First-principles data

We ran hybrid DFT (HSE06) on V_O–H complex near the a-Hf0.5Zr0.5O2/a-SiO2 interface (z = 1.2 Å into amorphous Hf0.5Zr0.5O2, with z = 0 at interface 1) (remark: one site in one model; a metastable level; the passivant doesn't stay bonded at the defect; includes a wider rearrangement of the stack; this method missed its lab check) and found that its (+3/+2) charge transition level above the VBM of amorphous Hf0.5Zr0.5O2 is 4.64 eV.